Simulation summary

r2SCAN predicts that SnS, doped with 10^20 cm⁻³ Na, grown at 700 °C with anion share 1 (remark: in holes, at the solubility limit) has a doping limit in cm⁻³ (log10) of 20.74. HSE06, with the vacuum from r2SCAN+rVV10 gives the (1 0 0) face of LaOI (lanthanum oxide iodide) (P4/nmm) (atoms: as cut) an ionization energy I from DFT-HSE06 of 5.23 eV and a depth of the HSE06 conduction band minimum below the vacuum level of 0.82 eV. PBE gives RuAl with 6% Ti substituted for Al a glide-plane antiphase boundary energy γ_APB of 663 mJ/m², an anti-phase boundary (APB) energy on the cross-slip plane of 926 mJ/m² and a solute-induced Δa/a₀ of 0.327 %. r2SCAN+rVV10 predicts that Ag2 Cl4 Zn1 (Fd-3m) has a volume of 22 A^3/atom.